Calculated properties

## (100) Sc$_5$Bi$_4$Te surface [I4/m], 9.3 Å film
r2SCAN meta-GGA results
mean nearest-neighbour (NN) spacing: 2.898 angstrom
film thickness measured between the outermost atomic centers: 8.947 angstrom
shortest interatomic contact: 2.819 angstrom

## Ga2Al3O8 [C2/m], S substituting for O (site 1 of 3), 1 in 16
DFT (PBEsol) results
mean density of states in a window of roughly ±0.4 eV centred on E$_F$: 0.348 states/eV per atom

## CsRb$_2$IrO$_4$ [I$\bar{4}$m2], point defect N$_{O}$, 1 in 16
HSE06 hybrid DFT results
remark: doubtful: it includes the strain energy of another functional's geometry
substitution energy: 3.26 eV

## BaSrRhO$_3$ [C2/m]
r2SCAN meta-GGA results
lattice parameter along the a axis: 13.73 angstrom
b lattice parameter: 3.861 angstrom
unit-cell parameter c: 7.576 angstrom

## Ga$_5$Al$_3$N$_4$P$_4$ [R3m], point defect Ga$_{Al}^{0}$ (next to 3 N and 1 P), 48-atom cell, from the pure elements
MACE-MPA-0 (machine-learned potential) results
E$_{form}$: 1.24 eV

## SrAuCuSi2 [I-4m2], (100) surface, 8.5 Å film
DFT-LDA results
mean density of states in a window of roughly ±0.2 eV centred on E$_F$: 0.381 states/eV per atom

## W$_3$Mo$_3$Al$_2$ [Pmm2], point defect Mn$_{W}$ (site 1 of 2), 1 in 12
r2SCAN meta-GGA results
lattice parameter along the a axis: 4.918 angstrom
b lattice parameter: 4.983 angstrom
unit-cell parameter c: 4.928 angstrom
average distance from the impurity site to the 14 nearest atoms: 2.855 angstrom
volume change per atom: -1.002 %

## TiMoC [R3m], (11-20) surface, 6.0 Å film
r²SCAN+SOC results
computed electronic band gap: 0.00 eV

## Sc$_5$In$_2$Al [Fmmm], point defect Si$_{Al}$, 1 in 4
HSE06 hybrid DFT results
substitution energy: -0.15 eV

## LaSi [P2$_1$/m]
r2SCAN meta-GGA results
lattice parameter along the a axis: 4.595 angstrom
b lattice parameter: 3.988 angstrom
unit-cell parameter c: 6.097 angstrom
ρ: 5.357 g/cm³
mean nearest-neighbour (NN) spacing: 2.831 angstrom
average distance from Si to its 2 nearest neighbors: 2.512 angstrom
expt.: LaSi (orthorhombic, Pnma): density 5.386 g/cm³ (X-ray density)

## (110) ZrIrNiAl surface [F$\bar{4}$3m], 6.6 Å film
BEEF-vdW results
work function: 4.24 eV

## Cd$_5$STe$_2$Se$_2$ [Cm]
rMS-RPBEl results
mean density of states in a window of roughly ±0.4 eV centred on E$_F$: 0.221 states/eV per atom

## Hf2CoNi3Si4 [P-4m2], neutral Ni-on-Hf antisite, 40-atom cell, from the pure elements
PET-OMat-S (machine-learned potential) results
E$_{form}$: 3.11 eV

## Zr4Ti4Zn4Ga3Si [I222]
PET-MAD-S 1.6 (machine-learned potential) results
enthalpy of formation: -0.43 eV atom⁻¹

## BaNi$_4$O$_8$ [R$\bar{3}$m]
optB88-vdW results
mean density of states in a window of roughly ±0.4 eV centred on E$_F$: 0.653 states/eV per atom
degree of spin polarisation around E$_F$: 56.91 %
highest spin magnetic moment among all atomic sites: 0.679 Bohr magnetons

## (001) LiPF$_6$ surface [Fm$\bar{3}$m], 14.6 Å film
HSE06 hybrid DFT results
mean nearest-neighbour (NN) spacing: 1.653 angstrom
film thickness measured between the outermost atomic centers: 14.30 angstrom
shortest interatomic contact: 1.570 angstrom

## Y$_4$Ga$_2$N, (001) surface slab, about 15 Å thick (on the ordered crystal's own axes), with Sc for the outermost Y
HSE06 hybrid DFT results
work function: 2.99 eV

## Ba2CN2Br2 [C2/m]
DFT-LDA results
remark: doubtful
orientationally averaged effective hole mass (harmonic average): 1.701 m_0

## Zr3N2 [R-3c], neutral B interstitial, 30-atom cell, N-rich
r2SCAN meta-GGA results
E$_{form}$: -0.62 eV

## (100) MoNi$_5$ surface [Cmmm], 7.1 Å film
SCAN+rVV10 results
work function: 4.88 eV

## Hf3AuN [Pm-3m, #221]
PET-OMat-S (machine-learned potential) results
arithmetic mean of the Voigt and Reuss shear moduli: 74.94 GPa
E$_{Hill}$: 196.2 GPa
second-order elastic constant C$_{11}$: 300.1 GPa
second-order elastic constant C$_{12}$: 106.8 GPa
second-order elastic constant C$_{44}$: 63.16 GPa
Poisson's ratio (Voigt–Reuss–Hill average): 0.309

## MnTe$_2$ [Cmcm], point defect Nb$_{Mn}$, 1 in 8
r²SCAN+rVV10 results
remark: doubtful: it includes the strain energy of another functional's geometry
substitution energy: 0.02 eV

## CsRb$_3$Ge$_2$Cl$_6$Br$_2$ [Amm2]
DFT (PBEsol) results
remark: doubtful
m$_e$*: 0.23 m_0

## (11$\bar{2}$0) MgCN$_2$ surface [P6$_3$/mmc], 6.5 Å film
HSE06 hybrid DFT results
mean nearest-neighbour (NN) spacing: 1.435 angstrom
film thickness measured between the outermost atomic centers: 5.054 angstrom
shortest interatomic contact: 1.215 angstrom